Simulation summary

formula; space group; case; functional; remark; energy of formation [eV]
GaAl3N3P; #8; neutral N vacancy (site 6 of 6), 32-atom cell, from the pure elements; HSE; doubtful: it includes the strain energy of another functional's geometry; 5.05
Pt3Au; #47; neutral Pt vacancy (next to 2 Au and 10 Pt), 32-atom cell, Pt-rich; SevenNet-l3i5 (machine-learned potential); -; 0.74
Li3SrNb4O12; Im-3; neutral Sr-on-Li antisite, 40-atom cell, from the pure elements; r²SCAN; -; -0.60
Sr2AuIn3; Cm; neutral Au vacancy, 24-atom cell, from the pure elements; HSE; doubtful: it includes the strain energy of another functional's geometry; 1.72
NbMo2Pt; #131; neutral Nb vacancy, 32-atom cell, from the pure elements; r2SCAN+SOC; -; 2.14
Hf5S6Se2Te2; #8; neutral Hf self-interstitial, 30-atom cell, from the pure elements; MS0; doubtful: it includes the strain energy of another functional's geometry; -0.44
InGa4AsSb4; #8; neutral Ga vacancy (next to 1 As and 3 Sb), 30-atom cell, from the pure elements; HSE; doubtful: it includes the strain energy of another functional's geometry; 3.20
Pt2Ni2Cu2Al9; #156; neutral Pt vacancy (site 1 of 2), 45-atom cell, from the pure elements; r²SCAN; -; 3.36